* SnVNbTi (space group #216), Nb$_{\mathrm{V}}$ (q = 0) center, 32-atom cell, from the pure elements: DFT (PBEsol) formation energy 0.06 eV